First-principles data

When the gas-phase reaction La(nPr)3 → La(nPr)2 + nPr is calculated with a collision-limit estimate on ωB97M-V//PBE0-D3(BJ) (remark: not checked against measurements), the log₁₀ of the upper-bound high-pressure-limit rate coefficient in s⁻¹ at 200 °C is -10.3, the log₁₀ of the upper-bound high-pressure-limit rate coefficient in s⁻¹ at 300 °C is -4.8 and the log₁₀ of the upper-bound high-pressure-limit rate coefficient in s⁻¹ at 400 °C is -0.9.

We ran ωB97X-D3(BJ) on gaseous SOI2⁺ (doublet, rearranged, cation of: diiodooxosulfur) and found that its ZPE correction is 0.163 eV.

When the gas-phase dissociative electron attachment e⁻ + BaCl → Ba + Cl⁻ is calculated with PBE0-D3(BJ)//ωB97X-D3(BJ) (remark: not checked against measurements), the 0 K thermochemical threshold energy is 1.25 eV.

When tin cluster containing 4 atoms, supported on molybdenum(110) (not reacted with the substrate) is calculated with RPBE (remark: the same calculation in r2SCAN+rVV10 missed its lab check), the energy of the heaped or upright form less the flat-lying form is 1.25 eV.

We ran DFT (r2SCAN) on amorphous indium zinc oxide (1:1 In:Zn) with one O replaced by N (Fermi level at the conduction band edge, reference states ½N$_2$ and ½O$_2$, oxygen site with original nearest neighbors Zn (1.96 Å) and In (2.02, 2.14 Å)) (remark: a learned potential made the glass; not checked against measurements, and a related check on crystals missed; a single hole may be bound too weakly; one site in one model) and found that its energy of formation for charge state 0 is 4.50 eV.

We ran r2SCAN ΔSCF on r2SCAN+rVV10 geometries on a Cl atom (bonded to Ta) of intact adsorbed TaCl5 on bare Cu(111) surface (adsorption density 1.14 nm⁻²) (remark: its lab check passed, but had no case like this; a charge-transfer final state, so the main line may lie higher) and found that its Fermi-referenced Cl 2p3/2 XPS binding energy calibrated to a single measured peak is 197.99 eV.

We ran ωB97M-V/SMD//B3LYP-D4 on Si-C bond breaking by aqueous F⁻/NH$_4$⁺ etchant in the Si(OSiH$_3$)$_3$-CH$_3$ cluster model of low-k carbon-doped oxide (reactants plus 3 explicit H2O, preformed etchant complex conc. 1 M, direct non-adduct route) (remark: this method missed its lab check) and found that its Gibbs free energy of the reactant complex relative to the separated reactants at 25 °C is 35.1 kJ mol⁻¹, its Gibbs energy of the transition state relative to the separated reactants (Si-F forms, Si-C breaks and H transfer, 25 °C) is 180.7 kJ/mol and its G$_{rel}$ of the product complex (25 °C, reference: infinitely separated reactants) is -63.0 kJ mol⁻¹.

When the V$_{Si}$–Li$_{i}$ complex in Si (total spin moment of 2 μB in the +1 charge state and 3 μB in the 0 charge state) is calculated with DD-r2SCAN (remark: the spin is unsure; such values missed their lab check), the reorganization energy in charge state +1, from the optimized geometry of charge state 0 is 0.13 eV, the Huang–Rhys factor in charge state +1, starting from the geometry of charge state 0 is 6.7, the accepting-mode phonon energy ħΩ for charge state +1, along the +1/0 configuration coordinate is 19 meV, the reorganization energy in charge state 0, from the optimized geometry of charge state +1 is 0.16 eV, the Huang–Rhys factor in charge state 0, starting from the geometry of charge state +1 is 5.9 and the accepting-mode phonon energy ħΩ for charge state 0, along the +1/0 configuration coordinate is 27 meV.